DFT results

formula & functional & minimum bond length from adsorbed-species molybdenum to surface nitrogen [Å] & shortest adsorbate-surface Mo-Mo bond length [Å] & minimum bond length from adsorbed-species carbon to surface molybdenum [Å] & minimum bond length from adsorbed-species oxygen to surface molybdenum [Å] & longest Mo-C bond length in the adsorbate [Å] & longest C-O bond length in the adsorbate [Å] \\
\hline
Mo(NH$_3$)(CO)$_4$/β-Mo$_2$N(001) (mixed Mo/N termination) & rev-vdW-DF2 & 2.10 & 2.77 & 2.10 & 2.19 & 2.38 & 1.34 \\